Computed values

1. NaIF6 in R-3: DFT-PBEsol (remark: doubtful) a-axis length 5.617 angstrom, c-axis lattice parameter 15.40 angstrom, average distance from each atom to its closest neighbor 2.053 angstrom